Calculated properties

[hybrid DFT (HSE06)] SrF₂, (111) film, thickness ≈ 10 Å: electron affinity = 1.1 eV